Calculated properties

c-[C(C)CCHC(CC)CHCH]* → CCHC(CC)CHCHCC* on Ru(0001)
functional: harmonic transition-state theory on optB88-vdW//rev-vdW-DF2
remark: the same calculation in rev-vdW-DF2 missed its lab check on barriers
log10 of the forward rate constant in s⁻¹ (200 °C): 3.6
log10 of the forward rate constant in s⁻¹ (300 °C): 5.4
log10 of the forward rate constant in s⁻¹ (400 °C): 6.7
log10 of the backward rate constant in s⁻¹ (300 °C): 4.0

bare Mo(110), reaction [O]* + Mo(NMe2)4 → NMe2* + [O]Mo(NMe2)3 (Mo(NMe2)4 = tetrakis(dimethylamido)molybdenum) at a full inhibitor layer of acetic acid (bound by AcOH → C2H3O* + O* + ½ H2; 3.9 per nm²), 1.54 nm² cell
functional: rev-vdW-DF2//r2SCAN+rVV10
remark: not checked against measurements
reaction energy (from the separated reactants to the separated products): 0.73 eV

oxygen vacancy with 2 incorporated hydrogen atoms near the interface of amorphous HfO2 on amorphous InGaZnO4, 6.3 Å into the a-InGaZnO4 from interface 1
functional: DFT-HSE06
remark: one site in one model; the glass itself may hold the carrier; the passivant doesn't stay bonded at the defect; a nearby site is lower; a lower state of another sort isn't counted; includes a wider rearrangement of the stack; this method missed its lab check
transition level above valence band of amorphous InGaZnO4 (+4/+2): 2.48 eV

diamond cubic Si (Fd-3m), N on Si's site next to Sn on Si's site, charge 0, spin 1/2, about C3v symmetry, nucleus: N with 3 Si at 1.86 to 1.87 Å, part of the defect, 2.84 Å from the atom with the most spin
functional: DFT-HSE06
isotropic ¹⁴N hyperfine coupling a: 83.1 MHz
axial ¹⁴N hyperfine coupling b (A∥ = a + 2b): 3.78 MHz
quadrupole coupling eQVzz/h of ¹⁴N: -2.48 MHz
field-gradient asymmetry η: 0.00
net spin on the atom (in its Voronoi cell): 0.122 electrons
net s spin on the atom (in its PAW sphere): 0.026 electrons

gallium(III) nitride, Zn(Ga), energetically preferred configuration in each charge state
functional: DFT-HSE06
remark: not checked against measurements
relaxation volume (charge -1, Fermi level at the valence band top): 2.0 Å³
relaxation volume (charge -1, Fermi level at the conduction band bottom): -4.1 Å³
slope of the formation energy with tensile biaxial strain in the (001) plane (charge -1, Fermi level at the valence band top): -14 meV/%
slope of the formation energy with tensile strain under uniaxial stress along [100] (charge -1, Fermi level at the valence band top): -5 meV/%

gaseous Rh(O)H, name: hydridooxorhodium
functional: ωB97M-V//ωB97X-D3(BJ)
Rh 4d share of the orbital emptied by vertical ionization: 64 %
O 2p share of the orbital emptied by vertical ionization: 14 %
H 1s share of the orbital emptied by vertical ionization: 12 %
Rh 5s share of the orbital emptied by vertical ionization: 8 %
root-mean-square radius of the orbital emptied by vertical ionization: 1.3 Å

3C-SiC (F-43m, No. 216), manganese substitutional on carbon, charge +2, 3 unpaired electrons, Mn relaxed off the site, like an interstitial beside a vacancy, no free-carrier scattering
functional: r2SCAN + T-matrix and Boltzmann transport
remark: this method missed its lab check on dopants that give free carriers; the defect's scattering is probably a little low; leaves out scattering by the defect's spin or reorientation; may not be converged in the phonon mesh; rough, as it's largely extrapolated to long waves
lattice thermal conductivity at 300 K (1e21 defects/cm³): 67.0 W/(m K)

Sc2Pt3Si2 (Pbam), crystal structure from r2SCAN, cell edges c, a, b in order of increasing length
functional: HSE06 + Boltzmann transport with a constant relaxation time
remark: the same calculation in r2SCAN missed its lab check on Hall coefficients for a constant mean free path; the mean Hall coefficient's sign depends on the scattering that is assumed; so anisotropic that a polycrystal's value can lie far from the mean
ordinary weak-field Hall coefficient at 295 K (negative if electron-like) (field along a): 33.2 ×10⁻¹⁰ m³/C
ordinary weak-field Hall coefficient at 295 K (negative if electron-like) (field along b): -11.5 ×10⁻¹⁰ m³/C
ordinary weak-field Hall coefficient at 295 K (negative if electron-like) (field along c): 6.67 ×10⁻¹⁰ m³/C
ordinary weak-field Hall coefficient at 295 K (negative if electron-like) (averaged over directions): 9.46 ×10⁻¹⁰ m³/C

perovskite modification of SrTiO3, (111) film clamped to the lattice of BaSnO3, space group Cc, pseudocubic axes a ≤ b ≤ c
functional: DFT-PBEsol
remark: not checked against measurements; omits the quantum motion that keeps real SrTiO3 non-polar
mean polar displacement of Ti along a: 0.179 Å
mean polar displacement of Ti along b: 0.147 Å
mean polar displacement of Ti along c: 0.147 Å

the fcc Rh(111) / 7 atomic planes of Ta-terminated rock-salt TaN(111) / fcc Cu(111) junction, listed from the bottom up, matched at 12:9:13 surface cells, strained by up to 1.2%, each crystal's close-packed rows turned from the last one's by 30° then 14°
functional: RPBE
remark: the same calculation in r2SCAN missed its lab check; an idealized interface; a layer is distorted or partly rebuilt; a lower structure may exist
work of adhesion (between the lower Rh and the TaN): 5.10 J/m²
work of adhesion (between the TaN and the upper Cu): 3.28 J/m²

α-quartz silicon dioxide (P3_221), F(O), charge -1, atom: O with 2 Si at 1.59 to 1.74 Å, 2.4 Å from the defect
functional: DFT-r2SCAN
Bader charge of O (ground state): -1.61 e
change in the Bader charge of O (from the perfect crystal): 0.01 e

[MoO2(C2H2O3)(OH)(H2O)]− in water, distorted octahedral, singlet, ligand bound by 1 alcohol O and 1 carboxyl O; ligand, in any protonation state: glycolate
functional: B3LYP-D4/C-PCM with no outer waters
bond length from Mo to the ligand's alcohol O: 1.936 Å
bond length from Mo to the ligand's carboxyl O: 2.190 Å
shortest bond length from Mo to oxo: 1.714 Å
longest bond length from Mo to oxo: 1.719 Å
bond length from Mo to hydroxide: 1.933 Å
bond length from Mo to water: 2.550 Å

third intermediate in the aqueous cleavage of the Si-N bond of SiF3-NH2 (a cluster model of silicon nitride) by F⁻, 3 further explicit waters, etchant at 1 mol/L, associative path; at this point: adduct
functional: B3LYP-D4/C-PCM
Si-N distance (bond to the leaving group): 1.973 Å
Si-O distance (new bond): 1.750 Å
angle between the new bond and the bond to the leaving group: 89 degrees

encounter complex for gas-phase conversion of PtF6 and BH3 into PtHF5 and BH2F by ligand exchange, spin triplet
functional: PBE0-D3(BJ)//ωB97X-D3(BJ)
remark: not checked against measurements; strong spin-orbit coupling is left out
enthalpy at 298 K relative to the separated reactants: -214.1 kJ/mol

unsupported 4-cation-layer (010) slab cleaved from ferroelectric o-Hf0.5Zr0.5O2 (Pca21), polar axis: c, ordering: alternate Hf/Zr planes, surface substitution: O → 2 F, count on each face: 2 per 27 Å² cell
functional: LDA on r2SCAN+rVV10 geometries
remark: not checked against measurements; it may have no barrier to the lower form; only metastable
surface energy (mean of both faces, relative to the crystal and free HF and H2O at 0 K): -0.96 J/m²
energy relative to the bulk monoclinic (P21/c) phase and free HF and H2O at 0 K: -354.7 meV per cation
energy change from the bare film (per O replaced by 2 F, taking up HF and giving off H2O, negative if favorable): -2.459 eV
magnitude of the difference between its faces' vacuum levels: 1.93 eV

BHCl2 adsorbed on the Co(0001) surface
functional: RPBE//rev-vdW-DF2
remark: the same calculation in rev-vdW-DF2 missed its lab check on binding energies
harmonic free energy of adsorption at 10 Pa (200 °C): 0.70 eV
harmonic free energy of adsorption at 10 Pa (300 °C): 0.96 eV
harmonic free energy of adsorption at 10 Pa (400 °C): 1.21 eV

reaction H2O + SiH(OH)2(NHSiH3) → SiH3(NH2) + SiH(OH)3 in aqueous solution, 1 M in pure H2O, no dissociation, no explicit solvent waters
functional: DLPNO-CCSD(T)/CBS//B3LYP-D4 plus ωB97M-V/SMD solvation
remark: checked against only a few measurements
Gibbs energy of reaction at 25 °C: -36.0 kJ/mol

H12Si108 model of a-Si:H with 10% H, reaction Si-Si + H2O → Si-OH + H-Si of one molecule with one Si-Si bond, at one 2.43 Å bond picked for a low transition state and for a low product, with the attacked Si bonded to 4 Si, and the leaving Si to 4 Si at angles of 62°, 91° and 119° to the bond
functional: r2SCAN+rVV10
remark: a learned potential made the glass; the highest of 2 saddles
calculated gap of the cell at Γ (at the transition state): 0.50 eV

transition state of the gas-phase protolysis MoH2Cp2 + N2H4 → MoH(NH2NH)Cp2 + H2, step 1 of 2 on the singlet surface
functional: ωB97X-D3(BJ)
magnitude of the imaginary frequency: 424 cm-1
total Hirshfeld charge on the first reactant's atoms: -0.06 e

low-density amorphous InGaZnO4 (4.75 g/cm³), O atom (neighbours Ga at 1.84 Å (which has 5 O), Zn at 1.88 Å (4 O), In at 2.09 Å (5 O); 2.75 Å from the defect) at interstitial H (charge -1; as H on metal; nearest metals In at 1.9 Å, In at 1.9 Å, Ga at 3.2 Å, Ga at 3.2 Å and Zn at 3.3 Å)
functional: HSE06 on r2SCAN geometries
remark: such values missed their lab check; a learned potential made the glass; usually not the lowest form at this charge; includes a lasting rearrangement of the glass
quadrupole coupling C_Q of ¹⁷O: 5.03 MHz
field-gradient asymmetry η: 0.57

V/N co-substituted tetragonal HfO2 of space group P42/nmc, with V on 6.25% of cation sites and N on 3.12% of anion sites, unstressed, disorder represented by a single Hf30V2O62N2 quasirandom cell
functional: HSE06 on r2SCAN+rVV10 geometries
remark: not checked against measurements
calculated band gap (counting any defect levels): 4.10 eV

gaseous Ge(OH)(OiPr), name: hydroxo(isopropoxo)germanium
functional: PBE0-D3(BJ)//ωB97X-D3(BJ)
remark: not checked against measurements
vertical ionization energy: 9.53 eV
adiabatic ionization energy: 8.94 eV
adiabatic electron affinity: 0.25 eV
anion vertical detachment energy: 0.41 eV

disilicon dinitride oxide (Cmc2_1), (V(Si)–O(N)) defect complex, q = -3, point group C1
functional: HSE06 at r2SCAN's lattice
mean distance from O to 2 Si neighbours (for the defect's O): 1.603 Å

Cl transfer from adsorbed SiH3Cl to the Si/Ti-terminated C54-TiSi2(131) surface (unit cell with a < b < c) to give SiH3* and Cl*
functional: optB88-vdW//rev-vdW-DF2
remark: the same calculation in rev-vdW-DF2 missed its lab check; it probably has a faster way to split
activation barrier from the adsorbed reactant: 0.19 eV
energy of the transition state relative to the gas-phase reactant: -1.33 eV